DFT results

When a surface Al atom (bonded to 3 N, and to N of the adsorbate; 1.6 Å below the adsorbate-free surface's top heavy atom; one of 2 alike) beside intact adsorbed Hf(NMe2)4 on F-covered AlN(0001) (3 F per 4 topmost Al) (surface concentration Γ = 1.00 nm⁻²) is calculated with PBEsol ΔSCF on r²SCAN+rVV10 geometries (remark: its lab check passed, but had no case like this; the slab has an unscreened polarization field; partly dissociated, with a bond stretched by over 18%; the slab's own field lowers the top's lines by roughly 0.55 eV against the substrate's; a bond of the surface opens), the Al 2p3/2 binding energy shift relative to the substrate peak is 0.03 eV.
When an Al atom (in AlCl2; bonded to 2 Cl, and to 3 Ta of the surface) of the adsorbed product of the step AlCl3 → AlCl2* + Cl* on bare Ta(110) (coverage 0.81 per nm²) is calculated with PBEsol ΔSCF on r²SCAN+rVV10 geometries (remark: not checked against measurements; the product may have lower forms), the Al 2p3/2 BE shift from Al with 3 bonded Cl neighbors in AlCl3 vapor (WF of the adsorbate-free surface added) is -4.16 eV.
When an Al atom (in C3H7AlO; bonded to O, and to 3 O of the surface) of the adsorbed product of the step O-H* + O-AlMe(OiPr)* → (O)2Al(OiPr)* + CH4 (earlier: AlMe2(OiPr) monomer binds at O-H and loses Me as CH4) on (0001)-oriented α-Al2O3 with its surface hydroxylated to 15.3 bridging OH per nm² (surface concentration Γ = 0.73 nm⁻²) is calculated with PBEsol ΔSCF on r²SCAN+rVV10 geometries (remark: not checked against measurements; the product may have lower forms), the relative Al 2p3/2 binding energy (zero at Al bonded to O and 2 C in gas-phase Me2AlOiPr) is -2.17 eV.
We ran r²SCAN ΔSCF on r²SCAN+rVV10 geometries on an Al atom (bonded to 3 C, and to F of the surface) of intact adsorbed AlEt3 on F/Si(100)-(2×1) (1 ML, one F per dimer atom) (surface concentration Γ = 0.85 nm⁻²) (remark: not checked against measurements; at best metastable, as a reacted form is lower) and found that its Al 2p3/2 core-level shift relative to Al bonded to 3 C in gas-phase AlEt3 is -1.13 eV, its initial-state part of the Al 2p3/2 shift (relative to Al bonded to 3 C in gaseous AlEt3) is 0.08 eV and its final-state (screening) part of the Al 2p3/2 shift (relative to Al bonded to 3 C in gaseous AlEt3) is -1.21 eV.
When an Al atom (in AlCl2; bonded to 2 Cl, and to 3 O of the surface) of the adsorbed product of the step O-H* + AlCl3 → O-AlCl2* + HCl on amorphous Ta2O5 with 4.7 OH per nm² (coverage 0.79 per nm²) is calculated with r²SCAN ΔSCF on r²SCAN+rVV10 geometries (remark: not checked against measurements; one small patch, and a learned potential made the glass; the surface is metastable, as it has a lower form; the product may have lower forms), the Al 2p3/2 binding energy shift relative to Al bonded to 3 Cl in gas-phase AlCl3 is -3.43 eV, the Al 2p3/2 BE shift, initial-state part (reference: Al bonded to 3 Cl in gas-phase AlCl3) is -2.26 eV and the Al 2p3/2 BE shift due to final-state effects, referenced to Al with 3 bonded Cl neighbors in AlCl3 vapor is -1.17 eV.
We ran r²SCAN ΔSCF on r²SCAN+rVV10 geometries on an Al atom (bonded to 2 C and Cl, and to O of the surface) of intact adsorbed AlEt2Cl on (101) face of alpha-cristobalite SiO2 carrying 4.9 hydroxyls per square nanometre as single silanols (surface concentration Γ = 0.61 nm⁻²) (remark: not checked against measurements) and found that its core-level Al 2p3/2 binding-energy shift (relative to Al bonded to 2 C and Cl in gaseous AlEt2Cl) is -1.12 eV, its initial-state part of the Al 2p3/2 shift (relative to Al bonded to 2 C and Cl in gaseous AlEt2Cl) is -0.40 eV and its final-state (screening) part of the Al 2p3/2 shift (relative to Al bonded to 2 C and Cl in gaseous AlEt2Cl) is -0.72 eV.
When an Al atom (bonded to O and 2 C, and to O of the surface) of intact adsorbed AlMe2(OiPr) on clean monoclinic ZrO2(-111) surface (surface concentration Γ = 0.75 nm⁻²) is calculated with PBEsol ΔSCF on r²SCAN+rVV10 geometries (remark: not checked against measurements), the relative Al 2p3/2 binding energy (zero at Al bonded to O and 2 C in gas-phase Me2AlOiPr) is -1.18 eV.
We ran r²SCAN ΔSCF on r²SCAN+rVV10 geometries on an Al atom (bonded to 2 C, and to N of the surface) of intact adsorbed AlMe3 on bare GaN(10-10) (coverage 1.01 per nm²) (remark: not checked against measurements; partly dissociated, with a bond stretched by over 18%; at best metastable, as a reacted form is lower) and found that its EB(Al 2p3/2) − EB(Al 2p3/2, Al bonded to 3 C in gaseous AlMe3) is -0.80 eV, its initial-state contribution to the Al 2p3/2 core-level binding-energy shift relative to Al bonded to 3 C in gaseous AlMe3 is 0.83 eV and its core-hole screening contribution to the Al 2p3/2 BE shift, referenced to Al bonded to 3 C in gaseous Al(CH3)3 is -1.63 eV.
When an Al atom (in C3H7AlO; bonded to O, and to 3 O of the surface) of the adsorbed product of the step O-H* + O-AlMe(OiPr)* → (O)2Al(OiPr)* + CH4 (earlier: AlMe2(OiPr) monomer binds at O-H and loses Me as CH4) on hydroxylated monoclinic HfO2(-111) surface (2.3 terminal OH/nm², 2.3 bridging OH/nm²) (surface concentration Γ = 0.76 nm⁻²) is calculated with HSE06 ΔSCF on r²SCAN+rVV10 geometries (remark: not checked against measurements; the product may have lower forms), the relative Al 2p3/2 binding energy (zero at Al bonded to O and 2 C in gas-phase Me2AlOiPr) is -0.78 eV.
We ran r²SCAN ΔSCF on r²SCAN+rVV10 geometries on an Al atom (in C2H6Al; bonded to 2 C, and to Ge of the surface) of the adsorbed product of the step Ge-H* + AlMe3 → Ge-AlMe2* + CH4 on H/Ge(100)-(2×1) (1 ML, one H per dimer atom) (surface concentration Γ = 0.78 nm⁻²) (remark: not checked against measurements; the product may have lower forms) and found that its EB(Al 2p3/2) − EB(Al 2p3/2, Al bonded to 3 C in gaseous AlMe3) is -1.32 eV, its initial-state contribution to the Al 2p3/2 core-level binding-energy shift relative to Al bonded to 3 C in gaseous AlMe3 is 1.09 eV and its core-hole screening contribution to the Al 2p3/2 BE shift, referenced to Al bonded to 3 C in gaseous Al(CH3)3 is -2.41 eV.
When an Al atom (bonded to O and 2 C, and to N of the surface) of intact adsorbed AlMe2(OiPr) on beta-Si3N4 (0001) (clean surface) (surface concentration Γ = 0.67 nm⁻²) is calculated with HSE06 ΔSCF on r²SCAN+rVV10 geometries (remark: not checked against measurements; the surface is metastable, as it has a lower form; at best metastable, as a reacted form is lower), the relative Al 2p3/2 binding energy (zero at Al bonded to O and 2 C in gas-phase Me2AlOiPr) is 1.41 eV.